Calculated properties

| compound | system | method | result |
|---|---|---|---|
| [Ta(OH)₄(H₂O)₂]+ in water | singlet state, distorted octahedral geometry | ωB97M-V/SMD//B3LYP-D4 with no outer waters | HOMO energy -11.487 eV; lowest virtual orbital energy εL (possibly a diffuse state) 0.539 eV; continuum solvation free energy ΔG_solv -391.4 kJ mol⁻¹; μ about the COM 14.19 D |
| hydrated C₈H₄O₄²⁻ ion in solution | singlet; ligand, in any protonation state: phthalate | ωB97M-V/SMD//B3LYP-D4 with no outer waters | HOMO energy -8.774 eV; lowest virtual orbital energy εL (possibly a diffuse state) 1.105 eV; continuum solvation free energy ΔG_solv -867.9 kJ mol⁻¹; μ about the COM 17.43 D |
| [VO(H₂O₂)(O₂)(H₂O)₃]+ in water | distorted pentagonal bipyramidal, singlet, ligand bound by 2 O and 1 OH, protonated at O and coordinated O; ligand, in any protonation state: peroxide | ωB97M-V/SMD//B3LYP-D4 with no outer waters | HOMO energy -9.817 eV; lowest virtual orbital energy εL (possibly a diffuse state) -0.419 eV; continuum solvation free energy ΔG_solv -383.0 kJ mol⁻¹; μ about the COM 13.87 D |
| aqueous [In(C2H4N4)(OH)(H2O)4]²⁺ | octahedral, singlet, ligand bound by 1 ring N, protonated at ring N; ligand, in any protonation state: 3-amino-1,2,4-triazole | ωB97M-V/SMD//B3LYP-D4 with no outer waters | HOMO energy -9.188 eV; lowest virtual orbital energy εL (possibly a diffuse state) 0.067 eV; continuum solvation free energy ΔG_solv -860.7 kJ mol⁻¹; μ about the COM 5.28 D |
| [In(C₆H₄N₃)(H₂O)₆]²⁺ complex in water | pentagonal bipyramidal, singlet, ligand bound by 1 ring N; ligand, in any protonation state: benzotriazole | ωB97M-V/SMD//B3LYP-D4 with no outer waters | HOMO energy -8.834 eV; lowest virtual orbital energy εL (possibly a diffuse state) 0.025 eV; continuum solvation free energy ΔG_solv -972.3 kJ mol⁻¹; μ about the COM 23.73 D |
| [SnCl(OH)₃(H₂O)₂] in aqueous solution | singlet state, distorted octahedral geometry | ωB97M-V/SMD//B3LYP-D4 with no outer waters | HOMO energy -10.717 eV; lowest virtual orbital energy εL (possibly a diffuse state) 0.124 eV; continuum solvation free energy ΔG_solv -152.3 kJ mol⁻¹; dipole magnitude 9.71 D |
| aqueous [Ru(C6H5O7)(H2O)3] | octahedral, doublet, ligand bound by 1 alcohol O and 2 carboxyl O, protonated at carboxyl O; ligand, in any protonation state: citrate | ωB97M-V/SMD//B3LYP-D4 with no outer waters | HOMO energy -8.877 eV; lowest virtual orbital energy εL (possibly a diffuse state) -0.379 eV; continuum solvation free energy ΔG_solv -279.4 kJ mol⁻¹; dipole magnitude 20.56 D |
| aqueous species VOF₅³⁻ | spin-1/2 octahedral complex | ωB97M-V/SMD//B3LYP-D4 with no outer waters | HOMO energy -8.397 eV; lowest virtual orbital energy εL (possibly a diffuse state) 1.174 eV; continuum solvation free energy ΔG_solv -1937.4 kJ mol⁻¹; μ about the COM 0.85 D |
| C₃H₆NO₃⁻(aq) | singlet, protonated at alcohol O; ligand, in any protonation state: L-serinate | ωB97M-V/SMD//B3LYP-D4 with no outer waters | HOMO energy -9.376 eV; lowest virtual orbital energy εL (possibly a diffuse state) 1.134 eV; continuum solvation free energy ΔG_solv -302.2 kJ mol⁻¹; μ about the COM 9.94 D |
| [Fe(C₂H₃O₂)(H₂O)₅]²⁺ complex in water | octahedral, sextet, ligand bound by 1 carboxyl O; ligand, in any protonation state: acetate | ωB97M-V/SMD//B3LYP-D4 with no outer waters | HOMO energy -10.932 eV; lowest virtual orbital energy εL (possibly a diffuse state) -2.069 eV; continuum solvation free energy ΔG_solv -954.7 kJ mol⁻¹; μ about the COM 16.63 D |
| aqueous [Ge(OH)(H2O)3]⁺ | seesaw, singlet | ωB97M-V/SMD//B3LYP-D4 with no outer waters | HOMO energy -9.750 eV; lowest virtual orbital energy εL (possibly a diffuse state) 0.755 eV; continuum solvation free energy ΔG_solv -323.6 kJ mol⁻¹; μ about the COM 8.30 D |
| [TiF₃(H₂O)₃] in aqueous solution | spin-1/2 octahedral complex | ωB97M-V/SMD//B3LYP-D4 with no outer waters | HOMO energy -7.912 eV; lowest virtual orbital energy εL (possibly a diffuse state) 0.557 eV; continuum solvation free energy ΔG_solv -165.4 kJ mol⁻¹; dipole magnitude 8.23 D |
| [Zn(NH₃)₂(OH)(H₂O)₂]+ in water | trigonal-bipyramidal coordination, total spin 0 | ωB97M-V/SMD//B3LYP-D4 with no outer waters | HOMO energy -10.078 eV; lowest virtual orbital energy εL (possibly a diffuse state) 0.612 eV; continuum solvation free energy ΔG_solv -362.6 kJ mol⁻¹; μ about the COM 12.71 D |
| [Mo(OH)₃(H₂O)₃] in aqueous solution | six-coordinate octahedral, total spin 3/2 | ωB97M-V/SMD//B3LYP-D4 with no outer waters | HOMO energy -7.239 eV; lowest virtual orbital energy εL (possibly a diffuse state) 0.509 eV; continuum solvation free energy ΔG_solv -290.3 kJ mol⁻¹; dipole magnitude 20.66 D |
| [Hf(C₂O₄)(H₂O)₆]²⁺ complex in water | square antiprismatic, singlet, ligand bound by 2 carboxyl O; ligand, in any protonation state: oxalate | ωB97M-V/SMD//B3LYP-D4 with no outer waters | HOMO energy -10.344 eV; lowest virtual orbital energy εL (possibly a diffuse state) 0.325 eV; continuum solvation free energy ΔG_solv -1172.7 kJ mol⁻¹; μ about the COM 31.44 D |
| aqueous [CoF3(H2O)3] | octahedral, singlet | ωB97M-V/SMD//B3LYP-D4 with no outer waters | HOMO energy -11.279 eV; lowest virtual orbital energy εL (possibly a diffuse state) -0.170 eV; continuum solvation free energy ΔG_solv -152.5 kJ mol⁻¹; dipole magnitude 5.68 D |
| aqueous [Fe(NH3)6]²⁺ | octahedral, quintet | ωB97M-V/SMD//B3LYP-D4 with no outer waters | HOMO energy -7.996 eV; lowest virtual orbital energy εL (possibly a diffuse state) 0.743 eV; continuum solvation free energy ΔG_solv -769.3 kJ mol⁻¹; μ about the COM 0.09 D |
| [Ag(C₆H₄N₃)(H₂O)] in aqueous solution | linear, singlet, ligand bound by 1 ring N; ligand, in any protonation state: benzotriazole | ωB97M-V/SMD//B3LYP-D4 with no outer waters | HOMO energy -8.427 eV; lowest virtual orbital energy εL (possibly a diffuse state) 0.553 eV; continuum solvation free energy ΔG_solv -119.6 kJ mol⁻¹; dipole magnitude 15.17 D |
| [VF₂(OH)(H₂O)₃]+ in water | spin-1/2 octahedral complex | ωB97M-V/SMD//B3LYP-D4 with no outer waters | HOMO energy -11.200 eV; lowest virtual orbital energy εL (possibly a diffuse state) -1.419 eV; continuum solvation free energy ΔG_solv -369.6 kJ mol⁻¹; μ about the COM 12.14 D |
| aqueous species CrF₆³⁻ | six-coordinate octahedral, total spin 3/2 | ωB97M-V/SMD//B3LYP-D4 with no outer waters | HOMO energy -9.052 eV; lowest virtual orbital energy εL (possibly a diffuse state) 1.173 eV; continuum solvation free energy ΔG_solv -1922.2 kJ mol⁻¹; μ about the COM 0.00 D |
| aqueous-phase [AsOCl(OH)]− | trig. pyramidal, 2S + 1 = 1 | ωB97M-V/SMD//B3LYP-D4 with no outer waters | HOMO energy -8.952 eV; lowest virtual orbital energy εL (possibly a diffuse state) 1.105 eV; continuum solvation free energy ΔG_solv -263.3 kJ mol⁻¹; μ about the COM 4.07 D |
| aqueous [Ru(NH3)(H2O)5]⁴⁺ | octahedral, triplet | ωB97M-V/SMD//B3LYP-D4 with no outer waters | HOMO energy -13.105 eV; lowest virtual orbital energy εL (possibly a diffuse state) -3.949 eV; continuum solvation free energy ΔG_solv -3456.6 kJ mol⁻¹; μ about the COM 1.40 D |
| aqueous [Ru(C4H3O4)(OH)(H2O)4]⁺ | octahedral, doublet, ligand bound by 1 carboxyl O, protonated at carboxyl O; ligand, in any protonation state: maleate | ωB97M-V/SMD//B3LYP-D4 with no outer waters | HOMO energy -9.225 eV; lowest virtual orbital energy εL (possibly a diffuse state) -0.600 eV; continuum solvation free energy ΔG_solv -368.6 kJ mol⁻¹; μ about the COM 14.10 D |
| aqueous species WO₂(C₆H₅O₇)(OH)²⁻ | distorted octahedral, singlet, ligand bound by 1 alcohol O and 2 carboxyl O, protonated at carboxyl O; ligand, in any protonation state: citrate | ωB97M-V/SMD//B3LYP-D4 with no outer waters | HOMO energy -9.852 eV; lowest virtual orbital energy εL (possibly a diffuse state) 0.920 eV; continuum solvation free energy ΔG_solv -711.8 kJ mol⁻¹; μ about the COM 3.28 D |
| aqueous [Fe(C3H3O4)(H2O)5]²⁺ | octahedral, sextet, ligand bound by 1 carboxyl O, protonated at carboxyl O; ligand, in any protonation state: malonate | ωB97M-V/SMD//B3LYP-D4 with no outer waters | HOMO energy -11.117 eV; lowest virtual orbital energy εL (possibly a diffuse state) -2.124 eV; continuum solvation free energy ΔG_solv -921.2 kJ mol⁻¹; μ about the COM 16.93 D |
| hydrated C₇H₄O₃²⁻ ion in solution | singlet; ligand, in any protonation state: salicylate | ωB97M-V/SMD//B3LYP-D4 with no outer waters | HOMO energy -7.191 eV; lowest virtual orbital energy εL (possibly a diffuse state) 1.165 eV; continuum solvation free energy ΔG_solv -875.1 kJ mol⁻¹; μ about the COM 13.85 D |
| [Ta(SO₄)(OH)₃(H₂O)₂] in aqueous solution | distorted octahedral, singlet, ligand bound by 1 sulfuryl O; ligand, in any protonation state: sulfate | ωB97M-V/SMD//B3LYP-D4 with no outer waters | HOMO energy -10.477 eV; lowest virtual orbital energy εL (possibly a diffuse state) 0.611 eV; continuum solvation free energy ΔG_solv -225.3 kJ mol⁻¹; dipole magnitude 18.19 D |
| aqueous-phase [CoF₃(H₂O)₂]− | trigonal bipyramidal, quartet | ωB97M-V/SMD//B3LYP-D4 with no outer waters | HOMO energy -9.064 eV; lowest virtual orbital energy εL (possibly a diffuse state) 0.815 eV; continuum solvation free energy ΔG_solv -332.1 kJ mol⁻¹; μ about the COM 5.07 D |
| aqueous-phase [SnCl(OH)₂]− | trig. pyramidal, 2S + 1 = 1 | ωB97M-V/SMD//B3LYP-D4 with no outer waters | HOMO energy -8.441 eV; lowest virtual orbital energy εL (possibly a diffuse state) 0.905 eV; continuum solvation free energy ΔG_solv -254.5 kJ mol⁻¹; μ about the COM 6.03 D |
| aqueous [RuF(OH)4(H2O)]⁻ | octahedral, triplet | ωB97M-V/SMD//B3LYP-D4 with no outer waters | HOMO energy -9.174 eV; lowest virtual orbital energy εL (possibly a diffuse state) -0.347 eV; continuum solvation free energy ΔG_solv -358.4 kJ mol⁻¹; μ about the COM 5.24 D |
| [AuCl₃(H₂O)] in aqueous solution | square-planar geometry, singlet state | ωB97M-V/SMD//B3LYP-D4 with no outer waters | HOMO energy -10.664 eV; lowest virtual orbital energy εL (possibly a diffuse state) -2.489 eV; continuum solvation free energy ΔG_solv -72.8 kJ mol⁻¹; dipole magnitude 8.38 D |
| aqueous-phase [SnF₅(H₂O)]− | singlet octahedral complex | ωB97M-V/SMD//B3LYP-D4 with no outer waters | HOMO energy -12.441 eV; lowest virtual orbital energy εL (possibly a diffuse state) 0.247 eV; continuum solvation free energy ΔG_solv -300.3 kJ mol⁻¹; μ about the COM 9.08 D |